{"compound": "LaRuC2", "space_group": "P41", "method": "DFT-r2SCAN", "near-Fermi-level density of states (DOS, window half-width ≈ 0.4 eV) [states/eV per atom]": 0.500}
{"compound": "GaU", "space_group": "#65", "system": "optimized from a Cmmm geometry", "method": "DFT-PBEsol", "remark": "doubtful", "near-Fermi-level density of states (DOS, window half-width ≈ 0.4 eV) [states/eV per atom]": 1.951, "spin polarisation near the Fermi level [%]": 2.45, "largest single-site spin moment (m_max) [μB]": 1.227}
{"compound": "AlYLaMg", "space_group": "#216", "method": "DFT-PBEsol", "near-Fermi-level density of states (DOS, window half-width ≈ 0.4 eV) [states/eV per atom]": 0.735}
{"compound": "Tl6Co5Mn", "space_group": "#65", "system": "+2% (001) biaxial strain", "method": "DFT-HSE06", "near-Fermi-level density of states (DOS, window half-width ≈ 0.4 eV) [states/eV per atom]": 0.357, "spin polarisation near the Fermi level [%]": -11.91, "largest single-site spin moment (m_max) [μB]": 4.652, "total energy per atom referenced to zero strain [meV atom⁻¹]": 4.422, "direction-averaged in-plane stress σip (positive for tension) [GPa]": 1.029}